Simulation summary

GGA-PBE gives NaB3O5 (P21/c) a calculated least direct gap of 5.26 eV.
r²SCAN predicts that orthorhombic ZnGeN2 has a calculated least direct gap of 2.24 eV. In the lab, it shows a band gap of 3.3 eV (orthorhombic, direct).
B3LYP gives cubic C6 Cr23 (Fm-3m) a calculated least direct gap of 0.18 eV.
r²SCAN gives vacancy-ordered double perovskite Rb2SnBr6 (Fm-3m) a calculated least direct gap of 1.69 eV.
GGA-PBEsol predicts that LiIO3 (P63) has a calculated least direct gap of 3.57 eV.
revTPSS predicts that CsCl-type TlCl has a calculated least direct gap of 2.03 eV. Experimentally, it has a smallest direct gap of 3.42 eV.
LC-ωPBE gives Tm2CdS4 (Fd-3m) (on the r2SCAN structure) (remark: 4f levels left out) a calculated least direct gap of 7.00 eV. When it is measured, the band gap is 2.4 eV (spinel).
G₀W₀@r2SCAN gives defect chalcopyrite HgIn2Te4 (on the r2SCAN+rVV10 structure) a calculated least direct gap of 1.48 eV. In experiments on it, the band gap is 0.86 eV (defect chalcopyrite (uncertain), 298 K).